Simulation summary

| crystal | symmetry | system | functional | surface energy [J/m2] |
|---|---|---|---|---|
| TlHP$_2$O$_7$ | #14 | (010) slab | r2SCAN+rVV10 | 0.62 |
| C14 Laves phase ZrTc$_2$ | - | (11$\bar{2}$1) slab | DFT (r2SCAN) | 2.75 |
| CdIn$_2$GeAs$_4$ | #121 | (110) slab | r2SCAN+rVV10 | 0.70 |
| Li$_2$Ag$_4$In$_3$ | #12 | (310) slab | DFT (r2SCAN) | 0.63 |
| Sc$_2$Ge | #62 | (102) slab | DFT (r2SCAN) | 1.42 |
| NbNi$_4$ | #74 | (001) slab, non-spin-polarized | DFT (r2SCAN) | 2.46 |
| Hf2CN | R-3m | (10-14) surface | DFT (r2SCAN) | 1.74 |
| CdIn2Se4 | I-42m | (103) surface | DFT (r2SCAN) | 0.42 |